Simulation summary

the Boltzmann equation for a metal (on r2SCAN's electron-phonon coupling, with PBEsol's spin-orbit correction) gives HfTi3OsIr3Sb4 in R3m (spin-orbit: if heavy) a phonon-limited electrical resistivity at 300 K (r2SCAN, including any spin-orbit correction) of 66.88 μΩ-cm, a r2SCAN electron-phonon resistivity at 300 K in the lowest-resistivity direction, including any SOC correction of 64.30 μΩ-cm, a resistivity anisotropy ρ_max/ρ_min (r2SCAN, with any spin-orbit correction) of 1.13, a conduction-electron mean free path at 300 K calculated with r2SCAN plus any correction for spin-orbit interaction of 4.9 nm, an electron transport relaxation time τtr at 300 K (Drude model, r2SCAN, incl. any SOC correction) of 17.9 fs and a r2SCAN resistivity of a square wire of width 8 nm at 300 K, including any spin-orbit correction of 101.2 μΩ-cm.